Compound  Space group  System  Theory  Remark  Result
gas-phase dissociation AsCl2(OtBu) → AsCl(OtBu) + Cl  -  -  r2SCAN-D4//ωB97X-D3(BJ)  not checked against measurements  BDE(0 K) 3.32 eV
gaseous di-sec-butylamine (HNsBu2)  -  C atom (bonded to 3 H and C; the 2nd highest in binding energy of 3 such), isolated molecule  HSE06 ΔSCF on r2SCAN+rVV10 geometries  -  C 1s ionization potential (IP, relative to vacuum, aligned to one experimental line) 290.12 eV; ΔBE(C 1s) vs. gas-phase CH4 (reference C bonded to 4 H) -0.72 eV
*SiHF3 → *SiF3 + *H on t-MoSi2(112) (tetragonal phase, Si-terminated)  -  -  RPBE//rev-vdW-DF2  not checked against measurements  ΔE of reaction with adsorbates at infinite separation -0.99 eV
zinc blende Ge0.5Si0.5  F-43m  Pd dopant on a Ge site, with the pure elements as reservoirs  HSE06 hybrid DFT  a hybrid suits this metal reservoir poorly; not checked against measurements  formation energy ΔEf with the Fermi level at the center of the bandgap 0.99 eV; most stable charge state with the Fermi level at midgap 0.00 e; formation energy at the VBM for charge state 0 0.99 eV; formation energy at the VBM for charge state -1 1.65 eV; formation energy at the VBM for charge state -2 2.65 eV
layer of adsorbed NH3 on silicon-terminated CoSi2 (111)  -  1.12 nm² cell  rev-vdW-DF2  not checked against measurements; at best metastable in rev-vdW-DF2  adsorption energy per adsorbate averaged over the adlayer, 5.4 per square nanometre, negative if bound -0.31 eV
the gas-phase reaction Ta(OH)2 → Ta(OH) + OH  -  -  r2SCAN-D4//PBE0-D3(BJ)  not checked against measurements; a ground state's spin is unsure; spin-orbit coupling is treated only roughly  bond-breaking enthalpy at 298 K 579.5 kJ/mol
low-density amorphous InGaZnO4 (4.75 g/cm³)  -  Zn atom (bonded to 4 O; 3.39 Å from the defect) at an O vacancy holding one H (charge +1; as H on metal; the missing O was bonded to 3 In; nearest metals In at 1.9 Å, In at 2.1 Å, In at 2.1 Å, Zn at 3.2 Å and Zn at 3.4 Å)  r2SCAN meta-GGA  not checked against measurements; a learned potential made the glass; without the cell's charged background, about 0.2 eV higher per unit of positive charge; with the core hole its sign may differ  initial-state Zn 1s binding energy relative to the average for zinc in the defect-free film -0.03 eV; change in the atom's initial-state Zn 1s binding energy on introducing the defect 0.07 eV
gas-phase dissociation SnMeBr⁺ → SnBr + CH3⁺  -  -  ωB97M-V//ωB97X-D3(BJ)  not checked against measurements  E_diss at 0 K 3.64 eV